DFT results

interstitial hydrogen in low-density amorphous InGaZnO₄ (5.53 g/cm³), 168-atom sample no. 8; DD-PBE0 (remark: a learned potential made the glass; not checked against measurements); charge transition level ε(+1/-1) below the CBM using the lowest-energy site of each charge state (-1 state restricted to the hydride) -0.28 eV; CTL (+1/-1) depth from the CBM, most stable site at each charge 0.11 eV